DFT results

When the band of the bend of SiH bonded to three Si (2 modes per cell) at the reacting site after the step SiH3* → SiH* + H2(g) (at two bonded surface atoms (Ge-SiH3 and Ge-H)) on H/Si(110) (H-capped everywhere but the reacting site) (in-plane cell area of 1.3 nm²) is calculated with r2SCAN+rVV10 (remark: not checked against measurements; this method's intensities are noisy on Si and Ge, and weak ones by twofold or more; the product may have lower forms), the IIR per cell (E ⊥ surface) is 0.9 km/mol. We ran GGA-PBEsol on the band of the symmetric C-H stretch of CH3 bonded to N (2 modes per cell) at the reacting site after the step O-Hf(C5H5)(NMe2)2* → O-HfH(C5H5)(NMe2)* + MeN=CH2 (earlier: HfCp(NMe2)3 binds at O-H and loses NMe2 as HNMe2) on α-cristobalite SiO₂(101) with a single-silanol density of 4.9 nm⁻² (in-plane cell area of 1.6 nm²) (remark: not checked against measurements; the product may have lower forms; rough, from few k-points) and found that its IR intensity per cell summed over both in-plane directions is 90 km/mol. When the band of the skeletal bend at C bonded to two C and N (mixed with the skeletal bend at CH bonded to two C; skeletal bend at Hf bonded to N and six O; the 3rd highest in wavenumber of 4 such; one mode per cell) at the reacting site after the step OH* + aniline → NHPh* + H2O on hydroxylated (-111) surface of monoclinic HfO₂ with 2.3 terminal OH/nm² and 2.3 bridging OH/nm² (in-plane cell area of 1.3 nm²) is calculated with GGA-PBEsol (remark: not checked against measurements; the product may have lower forms), the IIR per cell (E ⊥ surface) is 14 km/mol. We ran r2SCAN+rVV10 on the band of the antisymmetric N-H stretch of weakly hydrogen-bonded NH2 bonded to Si (the higher in wavenumber of 2 such; one mode per cell) at the reacting site after the step Mo(CO)6 → Mo(CO)5* + CO on β-Si3N4(0001) with 6.0 NH2 and 6.0 NH per nm² (1.5 nm² cell) (remark: not checked against measurements; the product may have lower forms) and found that its IIR per cell (E ⊥ surface) is 16 km/mol.